hexagonal ZnO(101̄0) with a cubic LaSb(100) overlayer | r2SCAN+rVV10 (remark: this method failed a lab check: work of separation) | separation work 1.13 J m⁻²